monoclinic HfO2 (P21/c), Nb on Hf's site next to a vacancy of O, charge 0, spin 1/2, on the O site with 4 Hf at a mean 2.20 Å, about C1 symmetry, nucleus: Hf with 6 O at 2.03 to 2.24 Å, 3.41 Å from the atom with the most spin by HSE -> N↑ − N↓ in the atom's Voronoi cell 0.000 electrons, integrated d spin density inside the atomic PAW sphere 0.004 electrons